## Sr2HfS4 (Pbam), (021) surface, ending in half a plane of S over half a plane of S and Sr, from the bulk band edges
r²SCAN+rVV10 results
ionization energy: 5.33 eV

## anti-bixbyite Ca3N2(211), half a plane of Ca2N2 termination above CaN, from the bulk band edges
r2SCAN results
ionization energy: 3.15 eV

## ordered Hg0.75Cd0.25S(110) (I-42m), Hg2S2 termination above HgCdS2, from the bulk band edges
HSE06 results
ionization energy: 6.33 eV

## Y2ScCrS6 (P21/c), (111) surface, ending in S over 3 S, from the bulk band edges
r2SCAN results
ionization energy: 6.14 eV